Simulation summary

1. ordered Cd0.5Zn0.5Se(11-20) (space group R3m), top layer CdZnSe2, then CdZnSe2, from the bulk band edges: hybrid DFT (HSE06) ionization energy 6.09 eV
2. barium titanium oxide Ba2Ti6O13 (space group C2/m), (100) face, top layer half a layer of O, then Ba, from the bulk band edges: hybrid DFT (HSE06) ionization energy 3.33 eV
3. AgCuInGaTe4 (space group I-4), (101) surface, ending in Ag over Te, from the bulk band edges: r2SCAN+rVV10 ionization energy 4.88 eV
4. cadmium aluminum oxide CdAl4O7 (space group C2/c), (100) face, top layer half a layer of CdO, then AlO2, from the bulk band edges: DFT (r2SCAN) ionization energy 6.89 eV
5. AgGaSeS (space group Cc), (010) surface, ending in S over Ga, from the bulk band edges: hybrid DFT (HSE06) ionization energy 6.27 eV
6. BiNiO(AsO4) (space group P-1), (12-1) face, top layer O (out of 3 O), then Ni, BiO, As, O, 2 O (out of 3 O) and 3 O, from the bulk band edges: hybrid DFT (HSE06) ionization energy 6.64 eV
7. ZrP2S7 (space group Fddd), (101) surface, ending in S over S, from the bulk band edges: hybrid DFT (HSE06) ionization energy 6.81 eV
8. cubic BaCl2(110) (space group Fm-3m), top layer BaCl2, then BaCl2, from the bulk band edges: hybrid DFT (HSE06) ionization energy 7.51 eV
9. lecontite (NH4NaSO4·2H2O), (101) face, top layer H (out of H5NaO2), then H (out of HO), N, H, H2O, O (out of HO), H4NaO2 (out of H5NaO2) and O, from the bulk band edges: hybrid DFT (HSE06) ionization energy 7.18 eV
10. sodium holmium selenide NaHoSe2 (space group R-3m), (10-11) face, top layer half a layer of Na, then Se, from the bulk band edges: hybrid DFT (HSE06) (remark: 4f levels left out) ionization energy 5.44 eV
11. CaTaO2N(010) (space group Pmc2_1), top layer 2 O, then O, from the bulk band edges: hybrid DFT (HSE06) ionization energy 5.62 eV
12. antifluorite Mg2C(111), top layer Mg, then C, from the bulk band edges: hybrid DFT (HSE06) ionization energy 3.24 eV
13. ordered In0.5Al0.5As(01-18) (space group R3m), top layer InAlAs, then As, from the bulk band edges: hybrid DFT (HSE06) ionization energy 5.23 eV
14. silver gold phosphide AgAuP3 (space group C2/m), (010) face, top layer half a layer of Ag, then 2 P, from the bulk band edges: hybrid DFT (HSE06) ionization energy 3.70 eV
15. lithium erbium selenide LiErSe2 (space group R-3m), (10-17) face, top layer half a layer of Li, then Se, from the bulk band edges: DFT (r2SCAN) (remark: 4f levels left out) ionization energy 5.24 eV
16. BaGeSiS4(001) (space group P2_1/m), top layer 2 S, then BaGeSi, from the bulk band edges: r2SCAN+rVV10 ionization energy 5.64 eV